rhombohedral Mn4CaO8 (R-3m) by r2SCAN+U => real part of the dielectric constant at a wavelength of 633 nm 5.3, imaginary part of the dielectric function at 633 nm 1.1
monoclinic Au6Ag3Pd2 (C2/m) by r2SCAN => principal component of the electric field gradient at the palladium site -1.59 ×10²¹ V/m², electric field gradient asymmetry η at the palladium nucleus 0.79, absolute value of eQV_zz/h at the palladium nucleus 25.4 MHz, max. NQR freq. (Pd) 6.95 MHz
KHfS3 (C2/c) by r2SCAN => r2SCAN band gap before spin-orbit correction 1.99 eV
cubic InAu4Sr (F-43m) by r2SCAN => real part of the dielectric constant at a wavelength of 633 nm -12, imaginary part of the dielectric function at 633 nm 18
La4Ir8P7 (P21/m) by r2SCAN => mean Bader effective charge QB of La 1.61 e, mean Bader effective charge QB of Ir -0.57 e, mean Bader effective charge QB of P -0.26 e
orthorhombic SnNaK2Cl5 (Cmc2_1) by r2SCAN+rVV10 => formation energy per atom -1.84 eV/atom
VCoPt3 (C2/c) by r2SCAN => mean Bader effective charge QB of V 1.37 e, mean Bader effective charge QB of Co 0.50 e, mean Bader effective charge QB of Pt -0.62 e
monoclinic Co2Zr2Ge (C2/c) by r2SCAN => mean Bader effective charge QB of Zr 1.45 e, mean Bader effective charge QB of Co -1.03 e, mean Bader effective charge QB of Ge -0.85 e
monoclinic Zn7Au4Ba3 (C2/m) by r2SCAN => resistivity–mean free path product along the worst axis 33.2 ×10⁻¹⁶ Ω m²
tetragonal Ga2FeTi (P4/mmm) by r2SCAN => 4p orbital population per Ga atom (occupied states) 2.4, band center ε_4p − EF of occupied Ga states -3.51 eV
HfRuGa5 (P4/mmm) by r2SCAN => 5d orbital population per Hf atom (occupied states) 3.3, band center ε_5d − EF of occupied Hf states -3.09 eV, 4d orbital population per Ru atom (occupied states) 7.6, band center ε_4d − EF of occupied Ru states -2.68 eV, 4s orbital population per Ga atom (occupied states) 1.0, band center ε_4s − EF of occupied Ga states -7.05 eV
monoclinic AlSr2Si (P2_1/m) by r2SCAN => plasma frequency 2.08 eV, RMS Fermi velocity 3.06 ×10⁵ m/s, figure of merit ρ0λ 37.6 ×10⁻¹⁶ Ω m², minimum plasma frequency 1.35 eV, max. plasma freq. 2.41 eV, product of resistivity and electron mean free path along the most favourable axis 29.5 ×10⁻¹⁶ Ω m²
monoclinic La6GeP2Te3 (C2/m) by r2SCAN+rVV10 => average interband dielectric loss factor ε″ over the 800–2500 nm band 3.9
triclinic C12H16N6O20Zn (P-1) by r2SCAN+rVV10 => hole effective mass along [001] 1.6 mₑ
TaTe5 (Cmcm) by r2SCAN+rVV10 => resistivity–mean free path product along the worst axis 252 ×10⁻¹⁶ Ω m²
tetragonal Al2Ca4N (I4_1/amd) by r2SCAN => 3p orbital population per Al atom (occupied states) 3.0, band center ε_3p − EF of occupied Al states -1.30 eV, 2p orbital population per N atom (occupied states) 4.9, band center ε_2p − EF of occupied N states -2.26 eV